First-principles data

Q: What does HSEsol give for the (1 1 0) face of TiNb4Mo5 (space group P4/mmm) (6.8 Å film) (remark: doubtful: it includes the strain energy of another functional's geometry)?
A: The surface energy is 3.02 J/m2.

Q: What does LDA give for a neutral Mg vacancy in MgY3Ag4 (space group P4/mmm) (32-atom cell, from the pure elements) (remark: doubtful: it includes the strain energy of another functional's geometry)?
A: The formation energy is 2.09 eV.

Q: What does PET-OMat-S (machine-learned potential) give for CaMnFeGe2 (space group I-4m2)?
A: The volume is 17.1 Å³/atom.

Task: estimate the HSE06 result for a neutral platinum vacancy defect (next to 10 Pt and 2 W) in WPt5 (space group R32) (24-atom cell).
Answer: density of states within about 0.4 eV of the Fermi level 0.619 states/eV per atom